DFT results

compound; symmetry; system; method; remark; result
orthorhombic Ge6 Mo1 Ti2; C222; -; r2SCAN+D3(BJ); -; density of states within about 0.2 eV of the Fermi level 0.304 states/eV per atom
hexagonal Ga2 Pt4 Sc1 Ta1; P-6m2; cell parameters taken from ScTaNi4Ga2; DFT (LDA); -; density of states within about 0.2 eV of the Fermi level 0.377 states/eV per atom
VSnSe2Te2; P2/m; -; r2SCAN+D3(BJ); "not the ground state; doubtful: it relaxed to a cell whose proportions differ from the given one's by over 8%"; "density of states within about 0.2 eV of the Fermi level 0.497 states/eV per atom; spin polarisation near the Fermi level 43.28 %; shear modulus (Hill average) 12.97 GPa; Young's modulus (Hill average) 33.63 GPa; largest spin moment on one atom 1.717 μB; Poisson's ratio (Hill average) 0.296"
tetragonal Al2 Fe1 Mg1 Rh4; P4/mmm; -; r2SCAN+rVV10; -; "density of states within about 0.2 eV of the Fermi level 0.172 states/eV per atom; spin polarisation near the Fermi level 3.03 %; largest spin moment on one atom 3.434 μB"
orthorhombic Ga1 Ir1; Pnma; -; optB88-vdW; -; density of states within about 0.2 eV of the Fermi level 0.516 states/eV per atom
rhombohedral Ca1 Se2 Y1; R-3m; (0001) in-plane biaxial strain of +1.5%; DFT (PBEsol); -; "density of states within about 0.2 eV of the Fermi level 0.377 states/eV per atom; mean Fermi velocity 6.213 10⁵ m/s; energy relative to the unstrained cell 3.278 meV/atom; mean in-plane stress, positive in tension 1.565 GPa"
orthorhombic Pd4 Pt3; Imm2; -; GAM; -; density of states within about 0.2 eV of the Fermi level 1.996 states/eV per atom
tetragonal Fe1 Pd6 Sb1; P4/mmm; +3% (001) biaxial strain, out-of-plane dimension fixed; DFT (r2SCAN); -; "density of states within about 0.2 eV of the Fermi level 0.569 states/eV per atom; spin polarisation near the Fermi level -42.44 %; largest spin moment on one atom 3.621 μB"
tetragonal Al2 Y3; P4/mmm; pressurized to 6 GPa; DFT (r2SCAN); -; density of states within about 0.2 eV of the Fermi level 0.610 states/eV per atom
monoclinic Au2 Ga2 Ni3; C2/m; cell parameters taken from Pd3Au2Ga2; hybrid DFT (HSE06); -; density of states within about 0.2 eV of the Fermi level 0.446 states/eV per atom
tetragonal Ag1 Al1 Pt1 Ti1; I-4m2; -; DFT (LDA); -; "density of states within about 0.2 eV of the Fermi level 0.459 states/eV per atom; mean Fermi velocity 2.826 10⁵ m/s"
hexagonal Pb1 Rh1 Sc3 Si1 Y3; P-6; -; DFT (r2SCAN); doubtful: the average over energy may be far from the value at the Fermi level itself, and can even change the other way; density of states within about 0.2 eV of the Fermi level 0.967 states/eV per atom
LaCo6As2; P4/mmm; -; BLYP; -; "density of states within about 0.2 eV of the Fermi level 1.036 states/eV per atom; spin polarisation near the Fermi level -58.18 %; largest spin moment on one atom 2.010 μB"
tetragonal Al1 Fe2 Ti1; P4/mmm; -; LDA+SOC; -; "density of states within about 0.2 eV of the Fermi level 1.247 states/eV per atom; largest spin moment on one atom 0.192 μB; largest orbital moment on one atom, in size 0.020 μB"
orthorhombic Au4 Hf1 Sc1 Si2; Amm2; -2.4% (001) biaxial strain, out-of-plane dimension fixed; r2SCAN+SOC; -; density of states within about 0.2 eV of the Fermi level 0.248 states/eV per atom
TcPt3O6; Cmmm; -; DFT (PBEsol); -; "density of states within about 0.2 eV of the Fermi level 0.454 states/eV per atom; shear modulus (Hill average) 51.77 GPa; Young's modulus (Hill average) 145.2 GPa; Poisson's ratio (Hill average) 0.403; longitudinal speed of sound in a polycrystal 5.238 km/s; transverse speed of sound in a polycrystal 2.114 km/s"
trigonal Ga2 Ni1 Rh3; P-3m1; -3% strain along [1-100], no Poisson relaxation; BEEF-vdW; -; "density of states within about 0.2 eV of the Fermi level 0.800 states/eV per atom; spin polarisation near the Fermi level -43.85 %; largest spin moment on one atom 0.672 μB"
La3RhIn3Sn2; P-62m; -; mBEEF; -; density of states within about 0.2 eV of the Fermi level 0.433 states/eV per atom
orthorhombic Nb1 Ni4 Ru2 Ta1; Pmm2; -; DFT (r2SCAN); -; density of states within about 0.2 eV of the Fermi level 0.634 states/eV per atom
cubic Au6 In1 La2; Fm-3m; cell parameters taken from Sr2Au6In; DFT (r2SCAN); doubtful; density of states within about 0.2 eV of the Fermi level 0.520 states/eV per atom
tetragonal Ca1 La1 Se2; P4/mmm; (001) in-plane biaxial strain of +0.75%; v2-sregTM; -; "density of states within about 0.2 eV of the Fermi level 0.361 states/eV per atom; mean Fermi velocity 6.798 10⁵ m/s"
monoclinic Pd1 Te5; C2/m; (001) in-plane biaxial strain of -2%; DFT (PBEsol); doubtful: it relaxed to a cell whose proportions differ from the given one's by over 8%; "density of states within about 0.2 eV of the Fermi level 0.354 states/eV per atom; energy relative to the unstrained cell 4.959 meV/atom; mean in-plane stress, positive in tension -1.274 GPa"
tetragonal Al1 Ta4 W5; P4/mmm; -; DFT (r2SCAN); -; density of states within about 0.2 eV of the Fermi level 0.697 states/eV per atom
Fe4Pd3Ni; I4/mmm; +1.6% biaxial strain in the (001) plane; DFT (r2SCAN); -; "density of states within about 0.2 eV of the Fermi level 0.615 states/eV per atom; spin polarisation near the Fermi level -58.12 %; largest spin moment on one atom 3.129 μB"